First-principles data

When a Mo atom (in Cl2MoO2; bonded to 2 O and 2 Cl, and to 2 F of the surface) of reacted MoO2Cl2 (turned into Cl2FMoO2 (with F from the slab, on F and Ga)) on GaN(10-10), with one F on each top Ga and one H on each top N (at a coverage of 1.01/nm²) is calculated with r²SCAN on r²SCAN+rVV10 geometries (remark: other products may be lower; less sure, as electrons probably drifted into a level that the hole pulls down), the Bader charge on core-ionised Mo, counting the hole's positive charge is 2.35 e and the adsorbate's uptake of Bader electrons in response to core ionisation (overstates the charge transfer) is 0.43. We ran r²SCAN on r²SCAN+rVV10 geometries on a surface Mo atom (bonded to O and 10 Mo, and to N of the adsorbate; 0.9 Å below the adsorbate-free surface's top heavy atom; one of 2 alike) beside reacted Hf(NEtMe)4 (split into C9H24HfN3 (on Mo and O) and C3H8N (on Mo)) on Mo(110) with half a monolayer of O adsorbed at three-fold hollows in a (2×1) pattern (at a coverage of 0.55/nm²) (remark: other products may be lower) and found that its atoms-in-molecules (AIM) charge on Mo in the ground state is 0.45 e, its Bader charge on core-ionised Mo, counting the hole's positive charge is 0.01 e and its spread of the Mo 3d5/2 initial-state shifts across like atoms (highest minus lowest) is 0.09 eV. We ran r2SCAN on C on S's site next to Se on S's site in 2H-MoS2 (P63/mmc) (2H polytype, at the measured lattice, charge 0, atom: Mo with 1 C at 2.02 Å, 4 S at 2.40 to 2.41 Å and 1 Se at 2.55 Å, 2.0 Å from the defect) and found that its QTAIM atomic charge of Mo in the ground state is 1.28 e and its defect-induced change in the Bader charge on molybdenum is 0.02 e. When an Mo atom dissolved interstitially in amorphous ZrSiO4 (charge state q = 0, arithmetic mean over cells) is calculated with r2SCAN (remark: a learned potential made the glass), the Bader charge of molybdenum (Mo) at the beginning of the diffusion hop is 0.85 e, the initial-state total magnetic moment for migration is 2 μB, the first-neighbor distance of Mo at the starting point of the migration path is 2.05 Å and the initial-state strain energy of the glass matrix for migration is 2.52 eV. When a Mo atom (bonded to 6 F, and to P of the surface) of intact adsorbed MoF6 on InP(110) (clean surface) (at a coverage of 0.68/nm²) is calculated with r²SCAN on r²SCAN+rVV10 geometries, the atoms-in-molecules (AIM) charge on Mo in the ground state is 2.91 e. We ran r²SCAN on r²SCAN+rVV10 geometries on a Mo atom (in Cl2MoO; bonded to O and 2 Cl, and to 2 Ir of the surface) of the adsorbed product of the step MoO2Cl2 → MoOCl2* + O* on Ir(111) (clean surface) (at a coverage of 0.98/nm²) (remark: the product may have lower forms) and found that its atoms-in-molecules (AIM) charge on Mo in the ground state is 1.79 e, its Bader charge on core-ionised Mo, counting the hole's positive charge is 1.33 e and its adsorbate's uptake of Bader electrons in response to core ionisation (overstates the charge transfer) is 1.25. When an extra Mo atom in amorphous Y2O3 (charge +3, mean over cells) is calculated with r2SCAN (remark: a learned potential made the glass), the Bader charge of molybdenum (Mo) at the beginning of the diffusion hop is 1.81 e, the initial-state total magnetic moment for migration is 3 μB, the first-neighbor distance of Mo at the starting point of the migration path is 2.09 Å and the initial-state strain energy of the glass matrix for migration is 3.19 eV.